Calculated properties

| Formula | Symmetry | Theory | Cesium electric field gradient (V<sub>zz</sub>) [×10²¹ V/m²] | EFG asymmetry (Cs) | Magnitude of e²qQ/h at the Cs site [MHz] | Highest ν<sub>NQR</sub>(Cs) [MHz] | Chromium electric field gradient (V<sub>zz</sub>) [×10²¹ V/m²] | EFG asymmetry (Cr) |
|---|---|---|---|---|---|---|---|---|
| Cs<sub>3</sub>Cr<sub>2</sub>I<sub>9</sub> | #167 | r²SCAN+U+rVV10 | 3.27 | 0.04 | 0.271 | 0.058 | -0.005 | 0.00 |